Simulation summary

At the r2SCAN meta-GGA level, Ti6Al2C (#225) shows a J_s of 0.20 T and an electron spin polarisation at ε_F of -66 %. At the r2SCAN+U level, vanadium(IV) oxide(B) (#12) shows a J_s of 0.34 T and an electron spin polarisation at ε_F of 100 %. According to r2SCAN+U, La7AgMn8O24 (#221) has a J_s of 0.75 T and an electron spin polarisation at ε_F of 100 %. At the r2SCAN meta-GGA level, B2 TiCo (Pm-3m) shows a J_s of 0.39 T and an electron spin polarisation at ε_F of 66 %. According to r2SCAN meta-GGA, Mn2FeB2 (P4/mbm) has a J_s of 1.71 T and an electron spin polarisation at ε_F of 43 %. According to r2SCAN+U, Ni15O28 (#2) has a J_s of 0.026 T. At the r2SCAN+U level, CaV3O8 (#12) shows a J_s of 0.073 T. At the r2SCAN+U level, Mn3GeO6 (#146) shows a J_s of 0.34 T.